First-principles data

## Ca2ZnNSb [P4/mmm], neutral Ca vacancy, 30-atom cell
DFT-r2SCAN results
maximum displacement of a host atom from its unrelaxed position: 0.711 Å

## B$_2$CS$_3$Zr$_6$ [No. 2], H$_\text{i}^{×}$, 36-atom simulation cell
DFT-r2SCAN results
maximum displacement of a host atom from its unrelaxed position: 0.067 Å

## Mg12In3Bi [P4/mmm], neutral C interstitial, 32-atom cell
DFT-r2SCAN results
maximum displacement of a host atom from its unrelaxed position: 0.131 Å

## CoCr$_4$NiS$_8$ [No. 119], H$_\text{i}^{×}$, 28-atom simulation cell
DFT-PBEsol results
remark: doubtful
maximum displacement of a host atom from its unrelaxed position: 0.145 Å

## CuNiSiSr [No. 187], O$_\text{i}^{×}$, 32-atom simulation cell
DFT-r2SCAN results
maximum displacement of a host atom from its unrelaxed position: 0.416 Å

## Al$_7$Ti [No. 225], O$_\text{i}^{×}$, 32-atom simulation cell
DFT-r2SCAN results
maximum displacement of a host atom from its unrelaxed position: 0.222 Å

## Ir2CoAl4 [R-3m], neutral Al interstitial, 28-atom cell
DFT-r2SCAN results
maximum displacement of a host atom from its unrelaxed position: 0.188 Å

## CuF$_6$Fr$_2$ [No. 225], H$_\text{i}^{×}$, 36-atom simulation cell
DFT-r2SCAN results
maximum displacement of a host atom from its unrelaxed position: 0.078 Å

## C$_5$HfTa$_5$ [No. 12], N$_\text{i}^{×}$, 33-atom simulation cell
DFT-r2SCAN results
maximum displacement of a host atom from its unrelaxed position: 0.054 Å

## Ba$_2$Lu$_2$O$_5$ [No. 46], Li$_\text{i}^{×}$, 36-atom simulation cell
DFT-r2SCAN results
maximum displacement of a host atom from its unrelaxed position: 0.448 Å

## AgSn2TeSe3 [R-3m], neutral Ar interstitial, 28-atom cell
DFT-r2SCAN results
maximum displacement of a host atom from its unrelaxed position: 2.386 Å

## Ge$_2$NiSr [No. 10], Ni$_\text{i}^{×}$, 32-atom simulation cell
DFT-r2SCAN results
maximum displacement of a host atom from its unrelaxed position: 0.453 Å

## Pt5GaAs [P4/mmm], neutral H interstitial, 28-atom cell
DFT-r2SCAN results
maximum displacement of a host atom from its unrelaxed position: 0.102 Å

## Ca4Ti4O11 [Pm], neutral Li interstitial, 38-atom cell
DFT-PBEsol results
maximum displacement of a host atom from its unrelaxed position: 0.429 Å

## ScBiS2 [P1], neutral S vacancy (site 2 of 4), 32-atom cell
DFT-r2SCAN results
remark: doubtful: a reported test of magnetic order or of stability may not show what is said of it
maximum displacement of a host atom from its unrelaxed position: 1.659 Å

## O$_{12}$V$_6$W [No. 148], O$_\text{i}^{×}$, 38-atom simulation cell
DFT-r2SCAN results
maximum displacement of a host atom from its unrelaxed position: 0.420 Å